Simulation summary

amorphous Si<sub>3</sub>N<sub>4</sub> substrate (NH<sub>2</sub> density 4.3/nm², NH density 4.3/nm²) after HF-eliminating chemisorption of the MoOF<sub>4</sub> precursor on N-H* to give N-MoOF<sub>3</sub>*, reaction MoOF3* + H2 → MoHOF2* + HF, 1.16 nm² cell by optB88-vdW//r2SCAN+rVV10 (remark: not checked against measurements; an unconfirmed saddle; its edge-sharing tetrahedra may be unusually reactive; one patch of a glass that a learned potential made; the slab has a lower form) -> ΔE‡ (from the adsorbed state) 1.53 eV, ΔE‡ relative to the separated reactants 1.42 eV
In on Sn's site in free-standing monolayer 1T-SnS2 by r2SCAN+rVV10 (remark: a lower bound, as the guest's own compounds aren't counted; not checked against measurements) -> E<sub>f</sub>(q = 0), Sn-rich, μ_In = μ(solid In) 0.87 eV, E<sub>f</sub>(q = 0), S-rich, μ_In = μ(solid In) -0.51 eV
monoclinic ZrO<sub>2</sub>, chromium incorporated on the zirconium sublattice (Cr<sub>Zr</sub>), net spin 1 μB at charge +1 and 2 μB at charge 0 by DD-r2SCAN -> generalised configuration coordinate offset ΔQ between the +1 and 0 charge states 2.77 amu^½ Å, maximum atomic displacement between charge states +1 and 0 0.24 Å
monoclinic HfO<sub>2</sub>, space group P21/c, with Sn substituted on 37.5% of the cation sublattice, stress-free, one quasi-random Hf20Sn12O64 cell by r2SCAN+rVV10 (remark: not checked against measurements; the monoclinic phase is strongly distorted) -> B<sub>VRH</sub> 102 GPa, Hill shear modulus, G<sub>H</sub> 43 GPa
bare Cu2O(111), reaction Cu* + Hhfac(g) → Cu(hfac)* + H* (on O) at a top Cu atom (originally bonded to 1 O), 1.24 nm² cell by RPBE//r2SCAN+rVV10 (remark: not checked against measurements) -> ΔE<sub>rxn</sub> for the ligand-uptake step -0.04 eV
CH<sub>3</sub>CNCH<sub>2</sub>* → CH<sub>2</sub>CNCH<sub>2</sub>* + H* on the Al-terminated θ-CuAl<sub>2</sub>(001) surface by rev-vdW-DF2 -> TS C···H distance (bond cleavage) 1.58 Å, absolute value of the transition-state imaginary frequency, frozen slab 1097 1/cm, net charge on the adsorbate at the saddle point (Bader partitioning) -2.75 e, change in forward activation energy on including zero-point energy -0.21 eV
isolated neutral Ca–Mo atom pair, lowest electronic state found, spin-unrestricted by scalar-relativistic r2SCAN (remark: spin-contaminated, so the true ground state's may differ) -> net number of unpaired electrons at 2 Å 4, net number of unpaired electrons at 2.2 Å 4, net number of unpaired electrons at 2.4 Å 4
InAs, interstitial palladium atom (Pd<sub>i</sub>) by DD-RSH-CAM (remark: a lower state may be missing; a further charge may be stable; a charge may not be stable; this method missed its lab check) -> maximum stable charge state 1 e, lowest stable charge state 0.00 e
reaction MoHCp(CO)3(g) + 5 H2O(g) → Mo(s) + 8 CO(g) + 8 H2(g) by r2SCAN+rVV10//rev-vdW-DF2 (remark: this method missed its lab check, putting depositions too far uphill) -> reaction energy from total electronic energies 11.66 eV, reaction free energy at 200 °C with each gas at 1 bar 3.46 eV, reaction free energy at 300 °C with each gas at 1 bar 2.12 eV, reaction free energy at 400 °C with each gas at 1 bar 0.77 eV
amorphous InGaZnO4, In atom (bonded to 6 O; 2.63 Å from the defect) at interstitial H (charge +1; as a hydroxyl; nearest metals Zn at 2.5 Å, Zn at 2.5 Å, In at 2.6 Å, In at 2.8 Å and In at 3.1 Å) by r²SCAN (remark: not checked against measurements; a learned potential made the glass; includes a lasting rearrangement of the glass; without the cell's charged background, about 0.2 eV higher per unit of positive charge; with the core hole its sign may differ) -> initial-state ΔBE(In 1s) vs. the In mean in the defect-free film 0.29 eV, ΔE<sub>B</sub>(In 1s, initial state) with respect to the same site in the defect-free cell 0.38 eV
Cu [Fm-3m], [001]-oriented step edge on the (110) face, unreconstructed, one layer high, from the vicinal (430) surface with terraces 8.8 Å wide by PBEsol (remark: the same calculation in r2SCAN+rVV10 missed its lab check) -> step formation energy E<sub>step</sub> per unit cell along the step 161 meV, step line energy 45.1 meV/Å
zinc-blende SiGe [F-43m], Cu on Si's site, an ordered alloy, charge -2, spin 1/2, about Cs symmetry, nucleus: Cu with 4 Ge at 2.32 to 2.36 Å, part of the defect, 2.36 Å from the atom with the most spin by r2SCAN on HSE06 geometries (remark: transition-metal guests' couplings missed their lab check; much of the isotropic part may be the PAW potential's error; the orbital term is left out, and may be large) -> Fermi contact contribution to the ⁶³Cu hyperfine coupling -40.8 MHz
pair of bare Ru(0001) and, as its reference, amorphous SiO<sub>2</sub> with 4.1 OH/nm², initial uptake of RuO4 after the inhibitor 2,2,6,6-tetramethyl-3,5-heptanedione (enol) (100 Pa; a layer with a one-molecule gap in each cell wherever it stays), precursor at 10 Pa by transition-state theory on r2SCAN+rVV10 (no better than guessing on published processes) (remark: this method missed its lab check on sticking probabilities; first steps on ideal surfaces, not a film's selectivity; one patch of a glass that a learned potential made; the limits are for a further step that takes 1 s or no time; the slab has a lower form; this approach missed its lab check on selectivity; uptake on Ru(0001) is rough; uptake on SiO2 is rough) -> lower bound on log10 of the ratio of uptake rates, Ru(0001) to SiO<sub>2</sub>, at 150 °C 11.3, lower bound on log10 of the ratio of uptake rates, Ru(0001) to SiO<sub>2</sub>, at 350 °C 2.8, upper bound on log10 of the uptake-rate ratio, Ru(0001) to SiO<sub>2</sub>, at 150 °C 23.4, upper bound on log10 of the uptake-rate ratio, Ru(0001) to SiO<sub>2</sub>, at 350 °C 4.9
CoCp2 adsorbed on bare Co(0001), coverage 1.19 per nm², reacted: split into CoC10H8 (on Co) and 2 × H (on Co), 2 C-H bonds opened by vdW-DF2 (remark: the same calculation in r2SCAN+rVV10 missed its lab check; other products may be lower) -> reaction energy for chemisorption from the gas, with reaction at the surface (negative = exothermic) -0.51 eV
zinc-blende GaAs [F-43m], vacancy of As next to interstitial H, charge -1, spin 1/2, about C1 symmetry, nucleus: Ga with 4 As at 2.45 to 2.46 Å, 4.14 Å from the atom with the most spin by DD-PBE0 on HSE06 geometries (remark: this charge is never the stable one) -> net spin within the atom's Voronoi cell 0.028 electrons
non-crystalline SiO<sub>2</sub> with 4.1 surface OH per nm², reaction O-SiMe(OMe)2* + H2O → O-SiMe(OH)(OMe)* + MeOH (co-reactant's ligand exchange; following O-H* + SiMe(OMe)3 → O-SiMe(OMe)2* + MeOH; the grafted Si is bonded to one O of the surface), 1.45 nm² cell by transition-state theory on rev-vdW-DF2//r2SCAN+rVV10 (remark: r2SCAN+rVV10 missed its lab check on barriers; one patch of a glass that a learned potential made) -> log10 of the gas-surface reaction rate in s⁻¹ per free site at a reactant gas pressure of 1 Torr and 100 °C -7.4, log10 of the gas-surface reaction rate in s⁻¹ per free site at a reactant gas pressure of 1 Torr and 200 °C -5.7, log10 of the gas-surface reaction rate in s⁻¹ per free site at a reactant gas pressure of 1 Torr and 300 °C -4.6, log10 of the gas-surface reaction rate in s⁻¹ per free site at a reactant gas pressure of 1 Torr and 400 °C -3.7, log10 k (s⁻¹) for barrier crossing from the adsorbed state, 100 °C -2.5, log10 k (s⁻¹) for barrier crossing from the adsorbed state, 200 °C 0.4
NbPd<sub>2</sub> [Immm], averaged over orientations, single crystal with fully diffuse surfaces by r2SCAN with spin–orbit coupling + a Boltzmann size-effect model (remark: not checked against measurements; its bulk resistivity comes from a calculation that missed its lab check) -> 295 K resistivity of a square nanowire, 5 nm × 5 nm cross-section 35.0 μΩ-cm, 295 K resistivity of a square nanowire, 10 nm × 10 nm cross-section 24.3 μΩ-cm, 295 K resistivity of a square nanowire, 20 nm × 20 nm cross-section 19.0 μΩ-cm, 295 K resistivity of a square nanowire, 50 nm × 50 nm cross-section 15.9 μΩ-cm
dissociative ionization of gaseous AlH(NH<sub>2</sub>)<sub>2</sub> to AlH(NH<sub>2</sub>)⁺ + NH<sub>2</sub> + 2e⁻ by electron impact by r2SCAN-D4//ωB97X-D3(BJ) (remark: not checked against measurements) -> thermochemical threshold E<sub>th</sub>(0 K) 11.35 eV
Ta<sub>2</sub>C [P-3m1], interstitial hydrogen atom (H<sub>i</sub>), under 1 bar of H2, if no compound forms by r2SCAN+rVV10 on rescaled r2SCAN geometries (remark: not checked against measurements) -> common logarithm of the equilibrium H-to-host atom ratio in solid solution at 400 °C -2.1, common logarithm of the equilibrium H-to-host atom ratio in solid solution at 800 °C -2.6
clean (100) surface of TiN, reaction [C4H9S]* + Mo(cht)(CO)3 → [C4H9S]Mo(cht)(CO)2* + CO (Mo(cht)(CO)3 = tricarbonyl(cycloheptatriene)molybdenum) at a full inhibitor layer of butanethiol (bound by BuSH → C4H9S* + ½ H2; 5.6 per nm²), less one molecule per cell,, 1.78 nm² cell, gas at 10 Pa by transition-state theory on rev-vdW-DF2//r2SCAN+rVV10 (remark: not checked against measurements; a higher saddle may lie on the way; a spectator ligand has slipped on or left its metal; from a constrained structure, not a true saddle; the reference layer relaxed to a lower form; the true top may be higher; with estimated vibrations) -> base-10 logarithm of the per-site net rate in s⁻¹ at 150 °C, assuming no competing reactions -36.0, base-10 logarithm of the per-site net rate in s⁻¹ at 250 °C, assuming no competing reactions -29.7, base-10 logarithm of the per-site net rate in s⁻¹ at 350 °C, assuming no competing reactions -25.5
gaseous VH, name: vanadium monohydride by binary-encounter-Bethe (BEB) theory on Hartree-Fock orbitals with an ωB97M-V threshold (remark: not checked against measurements; Hartree-Fock's electronic state may differ from DFT's) -> total electron ionization (EI) cross-section maximum 5.09 Å², electron energy at the ionization cross section maximum 49 eV
gas-phase reaction Ru(dmbd)(CO)2 + C6H5OH → RuH(OC6H5)(dmbd)(CO)2, second reactant: a molecular model of a phenolic hydroxyl; surface modeled: an oxidised carbon mask, or a resist; dmbd: 2,3-dimethylbutadiene by transition-state theory with Eckart tunneling on ωB97M-V//ωB97X-D3(BJ) (remark: not checked against measurements; part of the path wasn't followed, so the barrier may be higher) -> log10 of the high-pressure-limit rate constant (cm³ molecule⁻¹ s⁻¹) at 100 °C -25.6, log10 of the high-pressure-limit rate constant (cm³ molecule⁻¹ s⁻¹) at 200 °C -23.7, log10 of the high-pressure-limit rate constant (cm³ molecule⁻¹ s⁻¹) at 300 °C -22.4, log10 of the high-pressure-limit rate constant (cm³ molecule⁻¹ s⁻¹) at 400 °C -21.5
tetragonal (P42/nmc) HfO2 with Be on 6.25% of the cation sites and compensating vacancies on 3.12% of the O sites, stress-free, one quasi-random Hf30Be2O62 cell by r2SCAN+rVV10 (remark: this method missed its lab check; the tetragonal cell is distorted, and is tetragonal only on average) -> mean static k value at fixed strain 31.1, ε<sub>min</sub>^S (static, smallest principal value) 20.9, intermediate principal clamped static permittivity ε^S 28.9, ε<sub>max</sub>^S (static, largest principal value) 43.4
(323) twin boundary of C11b-structured WSi<sub>2</sub> by r²SCAN (remark: not checked against measurements) -> γ<sub>GB</sub> 1.658 J/m2, areal excess volume 0.19 Å